{"compound": "InYAl2N4", "space_group": "P3m1", "system": "neutral indium self-interstitial, under +3% of biaxial strain in the (0001) plane (on the ordered crystal's own axes), 32-atom cell", "method": "OFR2", "remark": "doubtful: the moment doesn't fit the electron count, so bands are partly filled on this k-mesh", "total spin moment per cell [Bohr magnetons]": 0.741, "maximum site-projected spin moment [Bohr magnetons]": 0.085}